First-principles data

Within harmonic transition-state theory on rev-vdW-DF2, CH2CHCH2* → CH2CHCH* + H* on Al/Ir-terminated IrAl(110) (remark: this method missed its lab check on barriers) is found to have a log10 of the forward rate constant in s⁻¹ (200 °C) of 4.9, a log10 of the forward rate constant in s⁻¹ (300 °C) of 6.3, a log10 of the forward rate constant in s⁻¹ (400 °C) of 7.4 and a log10 of the backward rate constant in s⁻¹ (300 °C, per site at unit coverages) of 6.8.
Within LC-ωPBE-D3(BJ)/SMD//B3LYP-D4, the aqueous cleavage of the Si-O bond of Si(CH3)2-O in the ring Si(CH3)2O(SiH2O)2 (a cluster model of a low-k organosilicate) by water (3 further explicit waters, in pure water, direct path with no adduct) (remark: this method missed its lab check) is found to have a Gibbs energy of the reactant complex relative to the separated reactants (25 °C) of 26.0 kJ/mol, a Gibbs energy of the transition state relative to the separated reactants (Si-O forms, Si-O breaks and 4 H transfers, 25 °C) of 133.0 kJ/mol and a Gibbs energy of the product complex relative to the separated reactants (25 °C) of 11.1 kJ/mol.
Within RPBE//rev-vdW-DF2, the H-transfer step from adsorbed COH to the Rh(111) surface, COH* → CO* + H* is found to have an activation barrier from the adsorbed reactant of 1.05 eV.
Within PBEsol with a finer k-mesh on r2SCAN+rVV10 geometries, tetragonal (P4mm) PbZr0.5Ti0.5O3(001) sandwiched between short-circuited Ag(001) electrodes (17 cation planes thick, ending in (Zr,Ti)O2, ordered alloy, fcc Ag strained to fit the film, abrupt single-domain model) (remark: the same calculation in HSE06 missed its lab check; sensitive to the k-mesh; a band edge is near the Fermi level in r2SCAN+rVV10, so carriers may spill into the film) is found to have an electron barrier (interface that the polarization points away from) of 1.48 eV, an electron barrier (interface that the polarization points toward) of 0.04 eV, a hole barrier (interface that the polarization points away from) of 0.93 eV and a hole barrier (interface that the polarization points toward) of 2.38 eV.
Within PBEsol ΔSCF on HSE06 geometries, an O atom (bonded to 2 Si at 1.64 Å with an angle of 154°; 2.6 Å from the defect's centre; 3.5 Å into the amorphous Si4O5N2 from the interface) at an O vacancy (charge 0; 4.8 Å into the amorphous Si4O5N2 from the interface) in a stack of Si4O5N2/Si(001) stack (remark: atoms' shifts narrowly missed their lab check; one small model of the interface) is found to have a core-level O 1s binding-energy shift (relative to the same atom without the defect) of -0.27 eV, an initial-state part of the O 1s shift (relative to the same atom without the defect) of -0.04 eV and a final-state (screening) part of the O 1s shift (relative to the same atom without the defect) of -0.23 eV.
An O atom (bonded to 1 Ga and 2 Zn; 3.91 Å from the defect) at an O vacancy holding two H (charge 0; as two H on metals; the missing O was bonded to 1 Ga and 3 Zn; nearest metals Zn at 1.6 Å, Ga at 1.9 Å, Zn at 1.9 Å, Zn at 3.0 Å and Zn at 3.2 Å) in amorphous Ga-Zn mixed oxide with a molar Ga-to-Zn ratio of 1:2 was studied in LAK on r2SCAN geometries (remark: such values missed their lab check; a learned potential made the glass), where its quadrupole coupling C_Q of ¹⁷O equals 4.08 MHz.
gaseous Ir(C5Me5)(cod) (cod: 1,5-cyclooctadiene) was studied in PBE0-D3(BJ), where its shortest Ir-C distance (centre to ligand) equals 2.091 Å, its longest Ir-C distance (centre to ligand) equals 2.261 Å, its intrinsic atomic orbital charge on the central Ir equals 0.83 e and its Bader charge on the central Ir equals 0.56 e.
Within scalar-relativistic CCSD(T), the N + Sc system (two neutral atoms in free space) (spin-polarized (unrestricted), lowest state found) (remark: unlike r2SCAN's) is found to have a net number of unpaired spins (0.125 Å apart) of 2, a net number of unpaired spins (0.15 Å apart) of 2, a net number of unpaired spins (0.2 Å apart) of 2, a net number of unpaired spins (0.25 Å apart) of 2, a net number of unpaired spins (0.3 Å apart) of 2 and a net number of unpaired spins (0.35 Å apart) of 2.
AlCl3 on AlN(0001) with F:top-Al = 3:4 (molecular adsorption, coverage 1.00 nm⁻²) was studied in RPBE-D3//r2SCAN+rVV10 (remark: not checked against measurements; partly dissociated, with a bond stretched by over 18%; the slab has an unscreened polarization field; at best metastable, as a reacted form is lower in r2SCAN+rVV10; a bond of the surface opens), where its adsorption energy (against half a free Al2Cl6 molecule) equals -2.55 eV.
Within HSE06-D3(BJ)//r2SCAN+rVV10, the reaction PH3(g) → PH2* + H* (dissociative adsorption) at the two atoms of one dimer (bare Si and bare Si) on clean 2×1-reconstructed Si(001) surface with one Sn atom at the nearest like surface site to which the reaction site is not bonded (2.36 nm² supercell) (remark: not checked against measurements) is found to have a reaction energy (from the separated reactants to the product) of -2.38 eV.
Within CCSD(T)//ωB97X-D3(BJ), the gas-phase ion-pair formation e⁻ + Ru(CNMe) → Ru⁺ + CNMe⁻ (as loosely held pieces) + e⁻ (CNMe: methyl isocyanide) (remark: not checked against measurements; some of this molecule's thresholds have a large triples correction; an atom's spin-orbit lowering may be too small) is found to have a thermochemical threshold energy at 0 K of 9.14 eV.
Within HSE06, Hf3Nb2Ga3 (space group P63/mcm) (r2SCAN structure) is found to have a mean Fermi velocity of 4.73 ×10⁵ m/s.
Within rev-vdW-DF2, CH2CHOH adsorbed on Pt(111) is found to have a shortest bond from adsorbate C to surface Pt of 2.10 Å, a C-H bond length within the adsorbate of 1.10 Å, a C-C bond length within the adsorbate of 1.49 Å, a C-O bond length within the adsorbate of 1.38 Å and a O-H bond length within the adsorbate of 0.98 Å.
Within r2SCAN+rVV10//rev-vdW-DF2, the (112) face of ZrAl3 (zirconium trialuminide) (space group I4/mmm, tetragonal) (outer planes as cut: Al2/Zr/Al/Al2 at depths of 0.0/0.6/0.7/1.3 Å, axes: 4.0 × 4.0 × 17.3 Å) (remark: not checked against measurements) is found to have a surface energy (at mid-range chemical potentials) of 1.6 J/m².
An O atom (bonded to 1 In, 1 Ga and 1 Zn at 1.82 to 2.07 Å) in underdense amorphous InGaZnO4 of density 5.24 g/cm³ (quenched, defect-free, sample ID 4) was studied in r2SCAN with semicore states (remark: such values missed their lab check; a learned potential made the glass), where its quadrupole coupling C_Q of ¹⁷O equals 5.48 MHz.
the reaction Al(dmap)(CH3)* → Al(dmap)* + CH3* on Al-terminated θ-CuAl2(001) (dmap: 1-dimethylamino-2-propoxide) was studied in r2SCAN+rVV10//rev-vdW-DF2 (remark: this method puts whole depositions too far uphill), where its reaction energy (each species adsorbed separately) equals 0.30 eV.
Within HSE06, a trivalent silicon defect bonded to three oxygen atoms near the interface of SiO2 on the polar faces of 4H-SiC (4.6 Å into the amorphous SiO2 from interface 1, the Si face, (0001), of 4H-SiC against SiO2, total charge 0, reaction: Si-H + HCl → Si-Cl + H2) (remark: one path at one site in one model; an end point may not be fully relaxed; not checked against measurements) is found to have a forward barrier of 1.62 eV.
H2O adsorbed on a full inhibitor layer of pyridine (bound by pyridine → C5H4N* + ½ H2; 4.7 per nm²) on bare W(110) (1.48 nm² cell) was studied in RPBE//r2SCAN+rVV10 (remark: r2SCAN+rVV10 missed its lab check on layers' densities and losses), where its molecular adsorption energy (negative if bound) equals 0.59 eV.
CH3NH2* → CH2NH2* + H* on Co/Si-terminated CoSi(100) was studied in rev-vdW-DF2 (remark: this method missed its lab check), where its activation barrier from the adsorbed reactant equals 1.06 eV and its energy of the transition state relative to the gas-phase reactant equals -0.38 eV.
Within r2SCAN+rVV10//rev-vdW-DF2, the reaction Ru(Me-amd)2* → Ru(Me-amd)* + Me-amd* on Ru(10-11) (Me-amd: N,N'-dimethylacetamidinate) (remark: this method puts whole depositions too far uphill) is found to have a reaction energy (each species adsorbed separately) of -0.02 eV.
perovskite SrTiO3 with 1 Mg for Ti and 1 O vacancy in 8 formula units (lowest arrangement found, stress-free, space group P1, pseudocubic axes a ≤ b ≤ c, single domain at 0 K and fixed strain) was studied in r2SCAN+rVV10 with PBEsol's Born charges and ε∞ (remark: this method missed its lab check; the cell is polar, so this may be a frozen ferroelectric's response; its symmetry isn't settled; omits the quantum motion that keeps real SrTiO3 non-polar), where its permittivity between fields of ±1 MV/cm (along c) equals 155, its polarization induced by 1 MV/cm (along c, in the stiffer sense) equals 13.47 μC/cm², its energy density stored at 1 MV/cm (along c, in the stiffer sense) equals 4.38 J/cm³, its polarization induced by 1 MV/cm (along c, in the softer sense) equals 13.82 μC/cm² and its energy density stored at 1 MV/cm (along c, in the softer sense) equals 4.20 J/cm³.
A surface Ga atom (bonded to 3 N, and to O of the adsorbate; level with the adsorbate-free surface's top heavy atom) beside intact adsorbed EtOH on bare GaN(10-10) (coverage 1.01 per nm²) was studied in r2SCAN ΔSCF on r2SCAN+rVV10 geometries (remark: its lab check passed, but had no case like this; at best metastable, as a reacted form is lower), where its core-level Ga 2p3/2 binding-energy shift (relative to the substrate's own line) equals 0.29 eV, its initial-state part of the Ga 2p3/2 shift (relative to the substrate's own line) equals 0.03 eV and its final-state (screening) part of the Ga 2p3/2 shift (relative to the substrate's own line) equals 0.26 eV.
Within DD-r2SCAN, an yttrium substitutional on hafnium (Y_Hf) in monoclinic hafnia (spin state with total moment 1 μB for defect charge 0 and 0 μB for defect charge -1) (remark: the same atoms are lower as another defect; such values missed their lab check) is found to have a vertical emission energy if radiative (electron capture at charge 0) of 4.23 eV.
Within r2SCAN, the 12 non-hydroxyl O atoms (those within 4 Å of the defect) at interstitial H (charge +1; as a hydroxyl; nearest metals Zn at 2.5 Å, Zn at 2.5 Å, Zn at 2.6 Å, Zn at 2.7 Å and Ga at 3.2 Å) in amorphous indium gallium zinc oxide with an atomic ratio of In:Ga:Zn = 1:1:4 (remark: not checked against measurements; a learned potential made the glass; without the cell's charged background, about 0.2 eV higher per unit of positive charge) is found to have a mean initial-state O 1s binding-energy shift (relative to the same atoms without the defect) of 0.15 eV.
Within HSE06 on r2SCAN geometries, an O atom (bonded to 3 Ga; 3.53 Å from the defect) at an O vacancy (charge +2; the missing O was bonded to 4 Ga; nearest metals Ga at 1.9 Å, Ga at 2.1 Å, Ga at 2.4 Å, Ga at 2.6 Å and Ga at 3.1 Å) in Ga2O3 in the amorphous phase (remark: such values missed their lab check; a learned potential made the glass) is found to have a quadrupole coupling C_Q of ¹⁷O of 6.31 MHz.
Within r2SCAN+rVV10, one Ta atom on free-standing pristine monolayer 1T-TiS2 (at its deepest site) (remark: a lower state that displaces an atom of the sheet isn't counted) is found to have a distance from the sheet's mid-plane of 1.22 Å, a Bader charge of Ta of 1.71 e, a Hirshfeld moment of Ta of 0.09 μB, a net spin moment of 3 μB, a shortest Ta-S distance of 2.29 Å and a shortest Ta-Ti distance of 2.68 Å.
the reaction Ru(dmbd)(CO)2* → Ru(CO)2* + dmbd* on Ru/Si-terminated CsCl-type RuSi(110) (dmbd: 2,3-dimethylbutadiene) was studied in harmonic transition-state theory on rev-vdW-DF2 (remark: this method missed its lab check on barriers; the saddle has no imaginary mode on a rigid slab), where its log10 of the forward rate constant in s⁻¹ (200 °C) equals 1.8, its log10 of the forward rate constant in s⁻¹ (300 °C) equals 3.7, its log10 of the forward rate constant in s⁻¹ (400 °C) equals 5.1 and its log10 of the backward rate constant in s⁻¹ (300 °C, per site at unit coverages) equals 4.5.
Within ωB97M-V//PBE0-D3(BJ), the gas-phase reaction Ag(NEt2) → Ag(NHEt) + C2H4 (remark: not checked against measurements; the program warned about an electronic state) is found to have an activation enthalpy at 298 K (one step) of 224.6 kJ/mol, a Gibbs energy of activation at 298 K and 1 bar (one step) of 224 kJ/mol, a Gibbs energy of activation at 500 K and 1 bar (one step) of 223 kJ/mol and a Gibbs energy of activation at 700 K and 1 bar (one step) of 222 kJ/mol.
Within r2SCAN+rVV10 with HSE06 band edges, interstitial Ta in As2Se3 (space group C2/m) (in the growth that favours it most, with chemical potentials relative to the elements of -2.43 eV for Ta) (remark: a lower state may be missing; the guest may have taken a host atom's site; not checked against measurements) is found to have a formation energy with Fermi level at valence band top (charge +3) of 0.55 eV.
Within HSE06 (relaxed in HSE06), one H sitting in an O vacancy of amorphous Ga-Zn oxide having Ga:Zn = 1:1 (remark: a learned potential made the glass; not checked against measurements; leaves out levels buried in the valence band; some of its traps are shallow in r2SCAN, and may ionise in a larger cell) is found to have a standard deviation over sites of the filled Kohn-Sham defect level (charge -1) of 0.47 eV.
Within r2SCAN, Co in the symmetric tilt Σ3(111)/[1-10] GB of fcc Cu (substitutional at a Cu site 2.1 Å from the GB plane, one solute per 0.66 nm²) (remark: this method missed its lab check) is found to have a segregation energy from a substitutional site in bulk Cu (negative if bound) of 0.01 eV.
Within LAK on r2SCAN geometries, a Ga atom (bonded to 5 O and 1 H; to 6 O without the defect; 1.99 Å from the defect) at an O vacancy holding one H (charge +1; as H on metal; the missing O was bonded to 3 Ga; nearest metals Ga at 1.8 Å, Ga at 2.0 Å, Ga at 2.1 Å, Ga at 2.8 Å and Ga at 3.4 Å) in amorphous In-Ga-Zn oxide (In:Ga:Zn = 1:4:1) (remark: such values missed their lab check; a learned potential made the glass) is found to have a quadrupole coupling C_Q of ⁷¹Ga of 16.5 MHz.